Calculated properties

| Crystal | Symmetry | Case | Functional | Remark | Result |
|---|---|---|---|---|---|
| Sc4ZrAg5 | P4/mmm | (110) surface, 7.1 Å film | GGA-PBEsol | - | vacuum work function 3.7 eV |
| Tl2WCl4Br2 | C2/m | neutral Tl vacancy, 36-atom cell | DFT-LDA | - | density of states N(E) averaged over approximately E$_{F}$ ± 0.4 eV 0.797 states/eV per atom |
| PScSr | - | thin (100)-oriented layer, roughly 10 angstroms thick, using the ordered phase's crystallographic axes, outermost scandium atoms replaced by tin | HSE | - | calculated electronic band gap 0.0 eV |
| AlBiS$_{2}$(001) surface | P2/c, No. 13 | 11.8 Å thick layer | r²SCAN | doubtful | vacuum work function 4.5 eV |
| BHfN$_{4}$Zr$_{4}$ | Cm, No. 8 | - | r²SCAN | doubtful | E$_{form}$ -1.8 eV/atom |
| niobium disulfide | R3m, No. 160 | atomically thin sheet, 2 monolayers | vdW-DF2 | - | cleaving energy 0.4 J m-2 |
| Al$_{4}$As$_{7}$Ga$_{4}$Sb | Cm, No. 8 | $\mathrm{V_{As}}^{×}$ defect (site 3 of 7), 32-site supercell | SCAN+rVV10 | doubtful: the moment doesn't fit the electron count, so bands are partly filled on this k-mesh | total magnetic moment per cell 0.890 μ_B; max. atomic spin moment m$_{s}$ 0.074 μ_B |
| NiBi2 | Pa-3 | (110) surface, 4.6 Å film | MACE-MPA-0 (machine-learned potential) | - | surface energy γ 0.3 J m-2 |
| AsAu$_{2}$Cs | Cmcm, No. 63 | - | GGA-PBEsol | - | harmonic average of the effective mass of holes over crystal directions 0.576 m₀; maximum phonon frequency at Γ (simulation cell) 271.7 1/cm |
| 4H-tin disulfide | - | $\mathrm{Mo_{Sn}}$ defect, 1 of 8 replaced | DFT-LDA | doubtful | total magnetic moment per cell 0.465 μ_B; max. atomic spin moment m$_{s}$ 0.300 μ_B |
| In$_{7}$Rh$_{4}$Y$_{3}$ | P$\bar{1}$, No. 2 | - | TASK | - | density of states N(E) averaged over approximately E$_{F}$ ± 0.4 eV 0.481 states/eV per atom |
| Ag$_{2}$Al$_{7}$Y$_{3}$ | C2/m, No. 12 | $\mathrm{Sn_{Al}}$ defect (6-fold site), 1 of 21 replaced | GGA-PBEsol | - | substitution energy 0.2 eV |
| Ir$_{3}$Ni | Pmmm, No. 47 | $\mathrm{Ni_{Ir}}^{×}$ defect (next to 10 Ir and 2 Ni), supercell of 32 atoms, under iridium-rich conditions | GGA-PBEsol | - | energy of formation 0.3 eV |
| AsCoNi(110) surface | F$\bar{4}$3m, No. 216 | 7.6 Å thick layer | WC | - | density of states N(E) averaged over approximately E$_{F}$ ± 0.2 eV 0.921 states/eV per atom |
| L12 Co$_{3}$V | - | $\mathrm{Pt_{Co}}$ defect, 1 of 24 replaced | HSE | - | substitution energy -0.9 eV |
| HfPdTaTi | P4mm, No. 99 | $\mathrm{Zr_{Ti}}$ defect, 1 of 8 replaced | r²SCAN | - | density of states N(E) averaged over approximately E$_{F}$ ± 0.4 eV 0.864 states/eV per atom |